The (10-10) facet of kotulskite (PdTe) (3.6 Å thick film) was studied in DFT (PBEsol), where its density of states within about 0.2 eV of the Fermi energy equals 0.607 states/eV per atom.
Within HSE06+D3(BJ), SnSTe (space group P2_1/c, no. 14) is found to have a threshold energy for strong absorption (10 per micrometer) of 2.327 eV, a reflectance (589 nm) of 28.61 %, a n(589 nm) of 3.287, an extinction coefficient κ (λ = 589 nm) of 0.198, a n(193 nm) of 1.946 and an extinction coefficient κ (λ = 193 nm) of 1.924.
Ca2RbCl5 (space group Immm, no. 71) was studied in DFT (PBEsol), where its computed min. direct gap equals 4.815 eV.
A Hf atom occupying a Nb lattice site in Co8MoNb2Ta (space group P-4m2, no. 115) (on 1 of 4 sublattice sites) was studied in DFT (PBEsol), where its unit-cell edge length a equals 4.691 Å, its lattice parameter c equals 6.635 Å, its average bond length at the dopant site (16 nearest neighbors) equals 2.806 Å and its change in cell volume per atom equals 0.808 %.
Within r2SCAN+SOC, Na substituting for Li in Li2MgIn (space group Fm-3m) (1 in 16) is found to have a density of states within about 0.4 eV of the Fermi energy of 0.284 states/eV per atom.
Within HSE06 hybrid DFT, a neutral Pt-on-Rh antisite in RhPt2B (space group Pmmn) (32-atom cell) is found to have a density of states within about 0.4 eV of the Fermi energy of 0.461 states/eV per atom.
Within r2SCAN meta-GGA, a neutral Mg-site vacancy in Mg2SeTe (space group R-3m, no. 166) (supercell of 52 atoms) is found to have an avg. 1NN radial relaxation around the defect (+ outward, − inward) of 0.065 Å and a max. displacement of host atoms of 0.152 Å.
Within DFT-LDA, neutral Kr at an interstitial site in Mg3Si2 (space group P4/mbm, no. 127) (40-atom cell, Si-rich growth conditions) (remark: doubtful: it includes the strain energy of another functional's geometry) is found to have an energy of formation of 3.5 eV.
A neutral Pd-on-Sc antisite in ScPtPdZn (space group I-4m2) (32-atom cell, from the pure elements) was studied in SevenNet-0 (machine-learned potential), where its energy of formation equals 1.9 eV.
Within r2SCAN meta-GGA, an I atom occupying a Te lattice site (site 1 of 3) in Y3GeTe2 (space group C2/m, no. 12) (on 1 of 12 sublattice sites) is found to have a unit-cell edge length a of 7.443 Å, a cell length b of 12.88 Å, a lattice parameter c of 7.509 Å, an average bond length at the dopant site (6 nearest neighbors) of 3.171 Å and a change in cell volume per atom of 0.160 %.
Within r2SCAN meta-GGA, In substituting for Zr (6-fold site) in hexagonal ZrO (space group P-62m) (1 in 18) is found to have a density of states within about 0.4 eV of the Fermi energy of 0.180 states/eV per atom.
A Ti atom occupying a vanadium lattice site (site 3 of 3) in V3Ta2Hf2C7 (space group R3m, no. 160) (11.1% Ti doping) was studied in r2SCAN meta-GGA, where its density of states within about 0.4 eV of the Fermi energy equals 0.353 states/eV per atom.